Calculations on Ru on Ti's site in cubic SrTiO3 (Pm-3m) with r2SCAN with HSE06 band edges (remark: less sure for a partly filled d or f shell; a charge may not be stable; the host's gap is unsure) yield a (3+/2+) CTL above the VBM of 0.76 eV, a (3+/2+) CTL below the CBM of 2.58 eV, a (2+/+) CTL above the VBM of 0.84 eV, a (2+/+) CTL below the CBM of 2.50 eV, a (+/0) CTL above the VBM of 2.21 eV and a (+/0) CTL below the CBM of 1.12 eV. Calculations on P42/nmc HfO₂ containing 3.12 cation% Y, 3.12 cation% Gd and compensating vacancies on 1.56% of O sites (zero external stress, random alloy modelled by one Hf₃₀YGdO₆₃ SQS) with GGA-PBEsol (remark: not checked against measurements) yield a mean high-frequency relative permittivity of 5.13.